{"compound": "Ga dangling bond (backed by three N) with added OH near the interface of SiO2 on the polar faces of GaN", "system": "0.7 Å deep in GaN, interface 1, Ga-face (0001) GaN/SiO2", "method": "HSE06 hybrid DFT", "remark": "one site in one model; a metastable level; a lower structure may be missing; the passivant also bonds to other atoms; the defect moves or rebonds away from this site; this method missed its lab check", "+1/0 CTL relative to the GaN VBM [eV]": 1.75}
{"compound": "oxygen vacancy near the Al2O3/GaN(0001) interface", "system": "3.1 Å deep in a-Al2O3 on Ga-face GaN (0001), interface 1, 3 Al neighbours", "method": "r2SCAN meta-GGA", "remark": "one site in one model; not converged with the cell's size; a lower structure may be missing; the same calculation in HSE06 missed its lab check", "+2/0 CTL relative to the GaN VBM [eV]": 2.13}